DFT results

| crystal | space group | system | functional | remark | a_iso(⁹¹Zr) [MHz] |
|---|---|---|---|---|---|
| HZO (HfZrO4) | Pc, monoclinic | Ta–N defect pair (Ta_Hf–N_O), polar orthorhombic phase, Hf and Zr in alternate (001) planes, charge -1, spin 1/2, on the O site with 2 Hf and 2 Zr at a mean 2.19 Å, about C1 symmetry, nucleus: Zr with 6 O at 2.07 to 2.28 Å and 1 N at 2.09 Å, 3.42 Å from the atom with the most spin | r²SCAN on HSE06 geometries | hardly checked against measurements for such a metal; the isotropic part is numerically unsure by about 3 MHz; the isotropic part lacks core polarization; in a test radical the isotropic part was over 25% off the all-electron value | -4.76 |
| baddeleyite (zirconia) | - | N–N defect pair (N_O–N_O), charge -1, spin 1/2, on the O site with 4 Zr at a mean 2.21 Å and the O site with 4 Zr at a mean 2.21 Å, about Ci symmetry, nucleus: Zr with 5 O at 2.07 to 2.30 Å and 2 N at 2.12 to 2.26 Å, 2.12 Å from the atom with the most spin, mean of 2 alike | HSE06 | this charge is never the stable one; the isotropic part is numerically unsure by about 3 MHz; the isotropic part lacks core polarization | 11.3 |